First-principles data

[DFT-r2SCAN] CsZnRhF6 (space group No. 74): field gradient Vzz (Cs) = 1.67 ×10²¹ V/m², field gradient's asymmetry (Cs) = 0.30, quadrupole coupling size (Cs) = 0.139 MHz, highest NQR line (Cs) = 0.029 MHz, field gradient Vzz (Zn) = -3.80 ×10²¹ V/m², field gradient's asymmetry (Zn) = 0.04
[DFT-r2SCAN] Y2Fe2RhIr2B4 (space group No. 69): plasma frequency = 3.23 eV, rms Fermi velocity = 3.18 ×10⁵ m/s, resistivity times mean free path = 16.3 ×10⁻¹⁶ Ω m², lowest plasma frequency = 3.02 eV, highest plasma frequency = 3.54 eV, resistivity times mean free path along best axis = 14.2 ×10⁻¹⁶ Ω m²
[DFT-r2SCAN] anti-cotunnite magnesium stannide: nearest neighbours (Mg–Sn) = 2.81 Å
[DFT-r2SCAN] Li5NCl2 (space group No. 166): mean Bader charge (Li) = 0.87 e, mean Bader charge (N) = -2.49 e, mean Bader charge (Cl) = -0.94 e
[DFT-r2SCAN] Na3LiFeH6 (space group R-3m): distance to the next valence band = 0.00 eV
[DFT-r2SCAN] Hf2SiAs3 (space group P-4m2): states at the Fermi level = 0.27 per eV per atom
[DFT-HSE06] K2ZrBr2Cl4 (space group No. 12): calculated least direct gap = 4.52 eV, calculated band gap with spin-orbit coupling = 4.37 eV, calculated least direct gap with spin-orbit coupling = 4.37 eV
[DFT-HSE06] C12H11ClN4O2Pd (space group No. 12): calculated band gap = 2.4 eV